Computed values

According to HSE06 on r²SCAN geometries, an O atom (bonded to 2 Ga and 1 Zn at 1.83 to 2.02 Å) in amorphous InGaZnO4 of low density (5.53 g/cm³) (defect-free, quenched sample 3) (remark: such values missed their lab check; a learned potential made the glass) has an electric quadrupole coupling constant C_Q of the O-17 nucleus of 3.89 MHz.
At the LAK on r²SCAN geometries level, an O atom (bonded to 2 In, 1 Ga and 1 Zn at 1.88 to 2.42 Å) in amorphous In-Ga-Zn oxide (In:Ga:Zn = 2:1:1) (defect-free, quenched sample 6) (remark: such values missed their lab check; a learned potential made the glass) shows an electric quadrupole coupling constant C_Q of the O-17 nucleus of -1.35 MHz.
At the HSE06 on r²SCAN geometries level, an O atom (bonded to 1 In, 1 Ga and 2 Zn; 2.82 Å from the defect) at an O vacancy (charge +2; the missing O was bonded to 2 In and 1 Zn; nearest metals In at 2.3 Å, In at 2.4 Å, Zn at 2.8 Å, In at 2.8 Å and In at 3.1 Å) in In-Ga-Zn oxide (amorphous, 2:1:2 metal atomic ratio) (remark: such values missed their lab check; a learned potential made the glass) shows an electric quadrupole coupling constant C_Q of the O-17 nucleus of 2.51 MHz.
According to LAK on r²SCAN geometries, an O atom (bonded to 2 In and 2 Zn; to 1 In and 2 Zn without the defect; 2.87 Å from the defect) at an O vacancy (charge +2; the missing O was bonded to 1 In, 1 Ga and 2 Zn; nearest metals Zn at 2.3 Å, In at 2.7 Å, Zn at 2.7 Å, Ga at 2.9 Å and Ga at 3.3 Å) in In-Ga-Zn oxide (amorphous, 3:1:2 metal atomic ratio) (remark: such values missed their lab check; a learned potential made the glass) has an electric quadrupole coupling constant C_Q of the O-17 nucleus of 4.19 MHz.
At the DFT (r2SCAN) level, an O atom (bonded to 2 In and 2 Ga; 3.51 Å from the defect) at interstitial H (charge -1; as a hydroxyl; nearest metals Ga at 2.5 Å, In at 2.6 Å, Ga at 2.6 Å, In at 2.8 Å and Ga at 2.9 Å) in amorphous In-Ga oxide (In:Ga = 1:2) (remark: such values missed their lab check; a learned potential made the glass; metals trap two of the electrons, and in HSE06 such forms are almost never as stable as charge +1; includes a lasting rearrangement of the glass) shows an electric quadrupole coupling constant C_Q of the O-17 nucleus of -3.64 MHz and a quadrupolar asymmetry parameter ηQ of 0.41.
According to LAK on r²SCAN geometries, an O atom (bonded to 3 In; to 3 In and 1 Zn without the defect; 3.63 Å from the defect) at an O vacancy holding one H (charge +1; as H on metal; the missing O was bonded to 4 In; nearest metals In at 2.0 Å, In at 2.2 Å, In at 2.8 Å, In at 3.0 Å and In at 3.6 Å) in amorphous In-Zn-O with In:Zn = 5:1 (remark: such values missed their lab check; a learned potential made the glass) has an electric quadrupole coupling constant C_Q of the O-17 nucleus of 3.50 MHz.
According to DFT (r2SCAN), an O atom (bonded to 1 In and 3 Zn; 3.18 Å from the defect) at an O vacancy holding one H (charge +1; as H on metal; the missing O was bonded to 1 In and 3 Zn; nearest metals Zn at 1.6 Å, Zn at 2.3 Å, In at 2.3 Å, Zn at 2.9 Å and Zn at 3.6 Å) in amorphous In-Zn-O with In:Zn = 1:2 (remark: such values missed their lab check; a learned potential made the glass; includes a lasting rearrangement of the glass) has an electric quadrupole coupling constant C_Q of the O-17 nucleus of 2.11 MHz and a quadrupolar asymmetry parameter ηQ of 0.63.